Simulation summary

- 2H-WS2 (space group P63/mmc, hexagonal), N incorporated on the S sublattice (N_S), C_3v-symmetric center with charge 0, 2H host at measured lattice parameters: DFT-HSE06 mean distance from N to 3 W neighbours (for the defect's N) 2.003 Å